Simulation summary

Task: estimate the r²SCAN result for S-site P (site 6 of 6) in TaSn$_4$S$_6$Se$_4$ (P3m1, No. 156) (substituted fraction x = 1/18).
Answer: density of states N(E) averaged over approximately E$_F$ ± 0.4 eV 0.287 states/eV per atom

Q: What does PBEsol give for Hf$_5$ZrFe$_8$In$_2$ (C2/m, No. 12)?
A: The density of states N(E) averaged over approximately E$_F$ ± 0.4 eV is 1.061 states/eV per atom and the excess enthalpy over a mechanical mixture of R$\bar{3}$m Hf$_3$Fe$_4$In and R$\bar{3}$m Zr$_3$Fe$_4$In is 5.015 meV atom⁻¹.